Computed values

Compound; System; Functional; Remark; Result
c-Si (Fd-3m) at a substitutional Te doping level of 3.9×10²⁰ cm⁻³ (atomic fraction 0.781%); periodic array of neutral dopants, at the undoped r2SCAN lattice, no spin-orbit coupling; HSE06 on r²SCAN geometries; this method missed its lab check; calculated bandgap shift upon doping, measured between the host-like band edges -0.102 eV
tetragonal (P42/nmc) HfO2 doped with 6.25 at.% Ti (cation basis); clamped to the polar phase's (111) plane at 0% biaxial strain, in its own lowest orientation, one quasi-random Hf30Ti2O64 cell; r²SCAN+rVV10; -; "effective CN of Ti 4.4; mean bond length at Ti sites 1.893 Å; effective CN of Hf 6.4; mean bond length at Hf sites 2.126 Å; effective CN of O 3.2; mean bond length at O sites 2.110 Å"
(2×1) Ge(100) with one hydrogen atom chemisorbed on each atom of the surface dimers; etch step (*Ge)2(*GeH)GeH + H2O(g) + NH3(g) → (*Ge)2(*GeH)Ge(OH) + H2(g) + NH3(g) (H2O replacing H, with NH3 as the proton's relay), 1.28 nm² cell; HSE06-D3(BJ)//r²SCAN+rVV10 with a ωB97M-V cluster correction; not checked against measurements; "total adsorption energy of the two co-adsorbed reactants (negative for exothermic adsorption) -0.67 eV; energy of reaction for infinitely separated reactants and products 0.08 eV; reaction energy before product desorption (relative to isolated reactants) -0.39 eV; E_des (both gaseous products together) 0.47 eV"
clean Pd(111) surface; etch step SF6(g) → F (on 1 Pd) + F (on 3 Pd) + SF4 (on 1 Pd), where the SF4 is held only through its F, with no bond from its S to the surface (SF6 breaking its S-F bond), 1.05 nm² cell; r²SCAN+rVV10; r2SCAN+rVV10's magnetism here may be an artefact; "transition-state Bader charge of the reacting Pd atom 0.16 e; transition-state Bader charge of the reacting S atom 3.10 e; transition-state Bader charge of the reacting F atom -0.57 e"